{"formula": "amorphous InGaZnO4 (cooled at 270 K/ps)", "case": "O atom (bonded to 2 In, 1 Ga and 1 Zn; to 2 In and 1 Ga without the defect; 3.86 Å from the defect) at an O vacancy holding two H (charge +2; as one H on metal and a hydroxyl; the missing O was bonded to 3 Zn; nearest metals Zn at 1.8 Å, Zn at 2.2 Å, Zn at 2.5 Å, Zn at 3.2 Å and In at 3.7 Å)", "xc": "DFT (r2SCAN)", "remark": "not checked against measurements; a learned potential made the glass; without the cell's charged background, about 0.2 eV higher per unit of positive charge; with the core hole its sign may differ", "initial-state oxygen 1s core-electron binding energy minus its mean value in the film without defects [eV]": 0.30, "defect-induced initial-state shift in the O 1s binding energy of the same atom [eV]": 0.55}
{"formula": "amorphous In-Zn oxide (In:Zn = 1:5)", "case": "O atom (bonded to 5 Zn; 3.92 Å from the defect) at an O vacancy holding one H (charge -1; as H on metal; the missing O was bonded to 4 Zn; nearest metals Zn at 1.8 Å, Zn at 1.9 Å, Zn at 2.1 Å, Zn at 2.7 Å and Zn at 3.1 Å)", "xc": "DFT (r2SCAN)", "remark": "not checked against measurements; a learned potential made the glass; it may ionize in a larger cell; metals trap two of the electrons, and in HSE06 such forms are almost never as stable as charge +1; without the cell's charged background, about 0.2 eV higher per unit of positive charge; with the core hole its sign may differ", "initial-state oxygen 1s core-electron binding energy minus its mean value in the film without defects [eV]": -0.10, "defect-induced initial-state shift in the O 1s binding energy of the same atom [eV]": -0.19}
{"formula": "amorphous multicomponent oxide with In, Ga and Zn cations in a mole ratio of 1:3:2", "case": "O atom (bonded to 1 In, 2 Ga and 1 Zn; 2.83 Å from the defect) at an O vacancy holding one H (charge +1; as H on metal; the missing O was bonded to 3 Ga and 1 Zn; nearest metals Ga at 1.8 Å, Ga at 2.2 Å, Ga at 2.3 Å, Zn at 2.3 Å and Ga at 2.9 Å)", "xc": "DFT (r2SCAN)", "remark": "not checked against measurements; a learned potential made the glass; without the cell's charged background, about 0.2 eV higher per unit of positive charge; with the core hole its sign may differ", "initial-state oxygen 1s core-electron binding energy minus its mean value in the film without defects [eV]": 0.53, "defect-induced initial-state shift in the O 1s binding energy of the same atom [eV]": 0.24}
{"formula": "amorphous multicomponent oxide with In, Ga and Zn cations in a mole ratio of 3:1:1", "case": "O atom (bonded to 3 In; 3.06 Å from the defect) at an O vacancy (charge 0; the missing O was bonded to 4 In; nearest metals In at 1.9 Å, In at 2.0 Å, In at 2.6 Å, In at 2.6 Å and In at 3.6 Å)", "xc": "DFT (r2SCAN)", "remark": "not checked against measurements; a learned potential made the glass; with the core hole its sign may differ", "initial-state oxygen 1s core-electron binding energy minus its mean value in the film without defects [eV]": 0.09, "defect-induced initial-state shift in the O 1s binding energy of the same atom [eV]": 0.20}
{"formula": "amorphous In-Ga-Zn oxide (In:Ga:Zn = 1:1:4)", "case": "O atom (bonded to 2 In and 2 Zn; 2.91 Å from the defect) at an O vacancy (charge 0; the missing O was bonded to 1 In, 1 Ga and 2 Zn; nearest metals Ga at 1.6 Å, Zn at 1.7 Å, In at 2.4 Å, Zn at 2.6 Å and Zn at 3.3 Å)", "xc": "DFT (r2SCAN)", "remark": "not checked against measurements; a learned potential made the glass; with the core hole its sign may differ", "initial-state oxygen 1s core-electron binding energy minus its mean value in the film without defects [eV]": 0.19, "defect-induced initial-state shift in the O 1s binding energy of the same atom [eV]": 0.23}
{"formula": "amorphous multicomponent oxide with In, Ga and Zn cations in a mole ratio of 1:4:1", "case": "O atom (of a hydroxyl; neighbours Ga at 1.92 Å (which has 5 O), Ga at 2.04 Å (5 O), In at 2.55 Å (6 O); H at 0.991 Å; 0.99 Å from the defect) at interstitial H (charge -1; as a hydroxyl; nearest metals Ga at 2.4 Å, Ga at 2.5 Å, In at 2.6 Å, Ga at 2.7 Å and In at 2.9 Å)", "xc": "DFT (r2SCAN)", "remark": "not checked against measurements; a learned potential made the glass; metals trap two of the electrons, and in HSE06 such forms are almost never as stable as charge +1; includes a lasting rearrangement of the glass; without the cell's charged background, about 0.2 eV higher per unit of positive charge; with the core hole its sign may differ", "initial-state oxygen 1s core-electron binding energy minus its mean value in the film without defects [eV]": 0.90, "defect-induced initial-state shift in the O 1s binding energy of the same atom [eV]": 1.06}
{"formula": "In-Zn-O in the amorphous phase (In:Zn at. ratio 5:1)", "case": "O atom (bonded to 3 In; 3.20 Å from the defect) at an O vacancy holding one H (charge +1; as H on metal; the missing O was bonded to 3 In and 1 Zn; nearest metals In at 2.0 Å, Zn at 2.5 Å, In at 2.6 Å, In at 2.8 Å and In at 3.0 Å)", "xc": "DFT (r2SCAN)", "remark": "not checked against measurements; a learned potential made the glass; without the cell's charged background, about 0.2 eV higher per unit of positive charge; with the core hole its sign may differ", "initial-state oxygen 1s core-electron binding energy minus its mean value in the film without defects [eV]": -0.38, "defect-induced initial-state shift in the O 1s binding energy of the same atom [eV]": 0.13}
{"formula": "Ga-Zn-O in the amorphous phase (Ga:Zn at. ratio 1:5)", "case": "O atom (bonded to 4 Zn; 2.95 Å from the defect) at interstitial H (charge -1; as H on metal; nearest metals Zn at 1.7 Å, Zn at 2.0 Å, Zn at 2.2 Å, Zn at 3.0 Å and Ga at 3.2 Å)", "xc": "DFT (r2SCAN)", "remark": "not checked against measurements; a learned potential made the glass; usually not the lowest form at this charge; without the cell's charged background, about 0.2 eV higher per unit of positive charge; with the core hole its sign may differ", "initial-state oxygen 1s core-electron binding energy minus its mean value in the film without defects [eV]": -0.37, "defect-induced initial-state shift in the O 1s binding energy of the same atom [eV]": -0.18}